Simulation summary

- the Σ19 (532)[-111] symmetric tilt grain boundary in bcc Nb: r2SCAN meta-GGA (remark: may depend on the cell's size) minimum Nb-Nb distance 2.56 Å